DFT results

Formula  System  Functional  Remark  Result
amorphous indium zinc oxide with an atomic In:Zn ratio of 1:5  O atom (bonded to 1 In and 2 Zn; to 1 In and 3 Zn without the defect; 1.47 Å from the defect) at interstitial H (charge +1; as a hydroxyl; nearest metals Zn at 2.3 Å, Zn at 2.3 Å, Zn at 2.6 Å, Zn at 2.6 Å and Zn at 2.7 Å)  r2SCAN meta-GGA  such values missed their lab check; a learned potential made the glass  C_Q(¹⁷O) 2.28 MHz; quadrupole asymmetry parameter η 0.82
amorphous InGaZnO4  O atom (bonded to 2 In and 2 Zn; 2.48 Å from the defect) at an O vacancy holding one H (charge -1; as H on metal; the missing O was bonded to 2 In and 1 Zn; nearest metals In at 1.8 Å, In at 1.9 Å, Zn at 2.2 Å, Ga at 2.8 Å and Ga at 3.0 Å)  LAK on r2SCAN geometries  such values missed their lab check; a learned potential made the glass; the structure isn't a minimum in HSE06; it may ionize in a larger cell; metals trap two of the electrons, and in HSE06 such forms are almost never as stable as charge +1  C_Q(¹⁷O) -2.59 MHz
amorphous indium gallium oxide with an atomic In:Ga ratio of 1:1  O atom (bonded to 2 In and 1 Ga; 2.55 Å from the defect) at an O vacancy (charge +2; the missing O was bonded to 1 In and 2 Ga; nearest metals In at 2.2 Å, Ga at 2.4 Å, Ga at 2.8 Å, In at 2.9 Å and In at 3.4 Å)  LAK on r2SCAN geometries  such values missed their lab check; a learned potential made the glass; includes a lasting rearrangement of the glass  C_Q(¹⁷O) 5.16 MHz
amorphous In-Ga-Zn oxide (In:Ga:Zn = 2:1:3)  O atom (bonded to 3 In and 1 Zn; 3.86 Å from the defect) at an O vacancy (charge 0; the missing O was bonded to 2 In and 2 Zn; nearest metals In at 1.3 Å, Zn at 2.1 Å, In at 2.4 Å, Zn at 3.1 Å and Zn at 3.1 Å)  r2SCAN meta-GGA  such values missed their lab check; a learned potential made the glass  C_Q(¹⁷O) 3.49 MHz; quadrupole asymmetry parameter η 0.69
amorphous In-Ga-Zn-O (In:Ga:Zn = 1:1:4)  O atom (bonded to 1 In and 3 Zn; 2.87 Å from the defect) at interstitial H (charge -1; as a hydroxyl; nearest metals Zn at 2.5 Å, Zn at 2.7 Å, Zn at 2.8 Å, Zn at 2.8 Å and Ga at 3.0 Å)  r2SCAN meta-GGA  such values missed their lab check; a learned potential made the glass; metals trap two of the electrons, and in HSE06 such forms are almost never as stable as charge +1  C_Q(¹⁷O) -2.00 MHz; quadrupole asymmetry parameter η 0.47
amorphous indium gallium oxide with an atomic In:Ga ratio of 1:5  O atom (bonded to 3 Ga; 2.74 Å from the defect) at interstitial H (charge -1; as a hydroxyl; nearest metals Ga at 2.2 Å, In at 2.6 Å, Ga at 2.8 Å, Ga at 2.8 Å and Ga at 3.1 Å)  r2SCAN meta-GGA  such values missed their lab check; a learned potential made the glass; metals trap two of the electrons, and in HSE06 such forms are almost never as stable as charge +1; includes a lasting rearrangement of the glass  C_Q(¹⁷O) 5.53 MHz; quadrupole asymmetry parameter η 0.57
amorphous gallium zinc oxide with an atomic Ga:Zn ratio of 1:1  O atom (bonded to 2 Ga and 1 Zn at 1.83 to 1.97 Å), quenched sample no. 5, free of defects  r2SCAN with semicore states  such values missed their lab check; a learned potential made the glass  C_Q(¹⁷O) 5.32 MHz
amorphous indium gallium oxide with an atomic In:Ga ratio of 1:2  O atom (bonded to 1 In and 2 Ga; 3.94 Å from the defect) at an O vacancy holding one H (charge +1; as H on metal; the missing O was bonded to 3 Ga; nearest metals Ga at 1.9 Å, Ga at 1.9 Å, Ga at 2.6 Å, In at 3.2 Å and Ga at 3.3 Å)  LAK on r2SCAN geometries  such values missed their lab check; a learned potential made the glass  C_Q(¹⁷O) 5.23 MHz